- α-cristobalite SiO$_2$(101) surface with 2.4 trimethylsiloxy and 2.4 OH groups per nm², band of the antisymmetric C-H stretch of CH3 bonded to Si (10 modes per cell) at the reacting site after the step O-H* + SiMe3(NMe2) → O-SiMe3* + HNMe2, lateral cell size 1.6 nm²: PBEsol (remark: not checked against measurements; one of several forms of this termination; the product may have lower forms) surface-normal component of the infrared intensity per cell 6.5 km/mol
- otherwise H-passivated (111) surface of Si, band of the bend of SiH bonded to three Si (4 modes per cell) at the reacting site after the step B2H6(g) → BH3* + BH3(g) (at two neighbouring top atoms (bare Si and bare Si)), lateral cell size 1.2 nm²: r²SCAN+rVV10 (remark: not checked against measurements; the product may have lower forms) surface-normal component of the infrared intensity per cell 0.1 km/mol
- (0001)-oriented β-Si$_3$N$_4$ with 6.0 NH$_2$ and 6.0 NH surface species per nm², band of the rock of CH2 bonded to C and Si (mixed with the rock of CH3 bonded to C; one mode per cell) at the reacting site after the step N-H* + Si(nPr)Cl3 → N-Si(nPr)Cl2* + HCl, lateral cell size 1.5 nm²: rev-vdW-DF2 (remark: not checked against measurements; the product may have lower forms) surface-normal component of the infrared intensity per cell 0.2 km/mol